Computed values

optB88-vdW//rev-vdW-DF2 run on cyclo[CCH(O)CH2CH2CHCHCH2CH2] adsorbed on Rh(100) (remark: the same calculation in rev-vdW-DF2 missed its lab check) finished: formation energy (against H2O(g), CH4(g) and H2(g)) = 6.27 eV